At the PBEsol level, trigonal BaZnOTe in No. 156 shows a static dielectric constant of 13.5. At the PBEsol level, trigonal HfZr2SiC4 in No. 156 (under biaxial strain of +0.75% in the (11-20) plane) (remark: doubtful) shows a static dielectric constant of 22.2. According to r²SCAN, Cu2Al2S2TeSe in P1 has a static dielectric constant of 9.0. At the PBEsol level, tetragonal KLiZnTe2 in No. 119 shows a static dielectric constant of 12.6. According to PBEsol, orthorhombic Hf2PbGeO8 in No. 65 (remark: doubtful) has a static dielectric constant of 22.1. According to PBEsol, tetragonal BeCu2Cl4 in No. 121 (P = 16 GPa) has a static dielectric constant of 5.6. According to PBEsol, monoclinic ordered Sc0.5Al0.25Ga0.25N in No. 12 ((001) biaxial strain, ε_∥ = +2.4%, ε_⊥ = 0) has a static dielectric constant of 49.3. According to r2SCAN+D4, orthorhombic KNa2H3 in No. 71 has a static dielectric constant of 11.0. At the PBEsol level, cubic MgTiRhGa in No. 216 shows a static dielectric constant of 39.9. At the PBEsol level, orthorhombic ScPO4 in No. 65 (remark: doubtful) shows a static dielectric constant of 25.3. According to PBEsol, tetragonal K2AgNbO4 in No. 82 (in the unit cell of K2NaNbO4) has a static dielectric constant of 8.1. At the r²SCAN level, triclinic ordered SrSe1.5S1.5 in No. 1 (remark: doubtful) shows a static dielectric constant of 10.0.